DFT results

[r²SCAN+rVV10 shifted to the HSE06 gap] Ba2ZnBiAs (No. 11): refractive index along the b axis at 589 nm = 3.64, refractive index at 589 nm for light polarized at 30° to a = 3.35, refractive index n for 589 nm light polarised at 13° to the c axis = 3.72
[r²SCAN shifted to the HSE06 gap] Ba3(UO2)2(As2O7)(AsO4)2 (No. 15): refractive index at 589 nm for light polarized at 41° to a = 1.77, refractive index along the b axis at 589 nm = 1.79, refractive index n for 589 nm light polarised at 36° to the c axis = 1.85
[r²SCAN+U shifted to the HSE06 gap] Ag2FeCrO4 (No. 164): refractive index at 589 nm (E ⊥ c) = 2.66, refractive index n in the crystallographic c direction at λ = 589 nm = 2.55
[r²SCAN shifted to the HSE06 gap] Y2BeO4 (No. 62): refractive index na at 589 nm = 1.85, refractive index along the b axis at 589 nm = 1.87, refractive index n in the crystallographic c direction at λ = 589 nm = 1.84
[r²SCAN+rVV10 shifted to the HSE06 gap] indium(III) telluride (No. 169): refractive index at 589 nm (E ⊥ c) = 3.92, refractive index n in the crystallographic c direction at λ = 589 nm = 3.50
[r²SCAN+rVV10 shifted to the HSE06 gap] AsPO4 (No. 62): refractive index na at 589 nm = 1.81, refractive index along the b axis at 589 nm = 1.85, refractive index n in the crystallographic c direction at λ = 589 nm = 1.80
[r²SCAN+rVV10 shifted to the HSE06 gap] C6H4CuN4O2 (P21/c): refractive index at 589 nm for light polarized at 11° to a = 1.73, refractive index along the b axis at 589 nm = 1.81, refractive index n for 589 nm light polarised at 13° to the c axis = 2.11
[r²SCAN+rVV10 shifted to the HSE06 gap] ScSBr (Pmmn): refractive index na at 589 nm = 2.45, refractive index along the b axis at 589 nm = 2.51, refractive index n in the crystallographic c direction at λ = 589 nm = 2.29
[r²SCAN+rVV10 shifted to the HSE06 gap] CsScCl2F2 (No. 123): refractive index at 589 nm (E ⊥ c) = 1.61, refractive index n in the crystallographic c direction at λ = 589 nm = 1.72
[r²SCAN shifted to the HSE06 gap] Gd5Tc2O12 (No. 12): index of refraction at 5° to the b-axis for a wavelength of 589 nm = 2.00, refractive index n for 589 nm light polarised at 12° to the c axis = 2.19, refractive index at 589 nm for light polarized at 28° to a = 2.38
[r²SCAN+rVV10 shifted to the HSE06 gap] C13H10N4O4 (No. 2): refractive index n for 589 nm light polarised at 51° to the c axis = 1.63, index of refraction at 18° to the b-axis for a wavelength of 589 nm = 2.03, refractive index at 589 nm for light polarized at 39° to a = 2.91
[r²SCAN+rVV10 shifted to the HSE06 gap] Cs5BiO4F2 (Amm2): refractive index na at 589 nm = 1.74, refractive index along the b axis at 589 nm = 1.73, refractive index n in the crystallographic c direction at λ = 589 nm = 1.74
[r²SCAN shifted to the HSE06 gap] CaHf(AsO4)2 (No. 12): refractive index along the b axis at 589 nm = 1.75, refractive index na at 589 nm = 1.77, refractive index n in the crystallographic c direction at λ = 589 nm = 1.79
[r²SCAN+rVV10 shifted to the HSE06 gap] C19H15NOS2 (No. 4): refractive index at 589 nm for light polarized at 31° to a = 1.78, refractive index along the b axis at 589 nm = 1.91, refractive index n for 589 nm light polarised at 12° to the c axis = 1.97
[r²SCAN shifted to the HSE06 gap] CsTmP4O12·6H2O (No. 15): refractive index along the b axis at 589 nm = 1.54, refractive index at 589 nm for light polarized at 34° to a = 1.55, refractive index n for 589 nm light polarised at 35° to the c axis = 1.55
[r²SCAN+U shifted to the HSE06 gap] NiPdNpO6 (No. 163): refractive index at 589 nm (E ⊥ c) = 3.04, refractive index n in the crystallographic c direction at λ = 589 nm = 2.65
[r²SCAN shifted to the HSE06 gap] Ba2(TeO2)(TeO3) (No. 6): refractive index n in the crystallographic c direction at λ = 589 nm = 2.01, refractive index at 589 nm normal to the bc plane = 2.11, refractive index along the b axis at 589 nm = 2.13
[r²SCAN+rVV10 shifted to the HSE06 gap] Bi3SeCl7 (P3m1): refractive index at 589 nm (E ⊥ c) = 2.39, refractive index n in the crystallographic c direction at λ = 589 nm = 2.28
[r²SCAN shifted to the HSE06 gap] K2(N3)Br (No. 127): refractive index at 589 nm (E ⊥ c) = 1.82, refractive index n in the crystallographic c direction at λ = 589 nm = 1.57
[r²SCAN shifted to the HSE06 gap] samarium disilicate (No. 14): refractive index along the b axis at 589 nm = 1.81, refractive index at 589 nm for light polarized at 28° to a = 1.82, refractive index n for 589 nm light polarised at 46° to the c axis = 1.84 [observed: Sm2Si2O7 (phase not stated): refractive index 1.765 (at 589 nm, least principal value)]
[r²SCAN+rVV10 shifted to the HSE06 gap] C17H13NOS2 (No. 2): refractive index n for 589 nm light polarised at 55° to the c axis = 1.75, refractive index at 589 nm for light polarized at 33° to a = 2.12, refractive index n for 589 nm light polarised at 46° to the c axis = 2.68
[r²SCAN shifted to the HSE06 gap with spin–orbit coupling] ordered BeTe0.6Se0.4 (No. 119): refractive index at 589 nm (E ⊥ c) = 2.65, refractive index n in the crystallographic c direction at λ = 589 nm = 2.66
[r²SCAN shifted to the HSE06 gap] Rb2RaTa2O7 (No. 139): refractive index at 589 nm (E ⊥ c) = 2.02, refractive index n in the crystallographic c direction at λ = 589 nm = 2.05
[r²SCAN+rVV10 shifted to the HSE06 gap] AuAlS2 (No. 49): refractive index na at 589 nm = 2.34, refractive index along the b axis at 589 nm = 2.69, refractive index n in the crystallographic c direction at λ = 589 nm = 2.97
[r²SCAN+rVV10 shifted to the HSE06 gap] C18H16BrNO4 (P21): refractive index n for 589 nm light polarised at 10° to the c axis = 1.70, refractive index along the b axis at 589 nm = 1.76, n(589 nm) nearly ⊥ bc = 1.86
[r²SCAN shifted to the HSE06 gap] In3HfF9 (No. 9): refractive index n for 589 nm light polarised at 39° to the c axis = 1.65, refractive index at 589 nm for light polarized at 21° to a = 1.83, refractive index along the b axis at 589 nm = 2.01
[r²SCAN+U shifted to the HSE06 gap] TlCoF5 (No. 15): refractive index n in the crystallographic c direction at λ = 589 nm = 1.65, refractive index along the b axis at 589 nm = 1.69, refractive index at 589 nm normal to the bc plane = 1.85
[r²SCAN+U+rVV10 shifted to the HSE06 gap] RbFeInCl6 (No. 5): refractive index n for 589 nm light polarised at 11° to the c axis = 1.73, refractive index along the b axis at 589 nm = 1.75, refractive index at 589 nm for light polarized at 11° to a = 1.76
[r²SCAN shifted to the HSE06 gap] LiLa4PdO8 (Cmmm): refractive index na at 589 nm = 1.71, refractive index along the b axis at 589 nm = 2.03, refractive index n in the crystallographic c direction at λ = 589 nm = 1.56
[r²SCAN shifted to the HSE06 gap] tantalum dioxide (No. 88): refractive index at 589 nm (E ⊥ c) = 3.13, refractive index n in the crystallographic c direction at λ = 589 nm = 3.49
[r²SCAN shifted to the HSE06 gap] LiZn4P3 (R-3m): refractive index at 589 nm (E ⊥ c) = 3.77, refractive index n in the crystallographic c direction at λ = 589 nm = 3.78
[r²SCAN+U shifted to the HSE06 gap] CrO(PO4) (No. 2): index of refraction at 11° to the b-axis for a wavelength of 589 nm = 2.03, refractive index at 589 nm for light polarized at 21° to a = 2.05, refractive index n for 589 nm light polarised at 39° to the c axis = 2.13